DFT results

crystal, space group, functional, result
Cu₂WMoO₈, P1̄, r²SCAN, maximum local moment m_max 0.67 μ_B; net magnetization 0.00 T; ferromagnetic stabilization energy relative to the lowest competing magnetic order -18 meV per magnetic atom
LuMnB₂, Pnma, r²SCAN, maximum local moment m_max 2.70 μ_B; net magnetization 0.00 T; modulus of the electron spin polarization P(EF) 0.00 %; ferromagnetic stabilization energy relative to the lowest competing magnetic order -25 meV per magnetic atom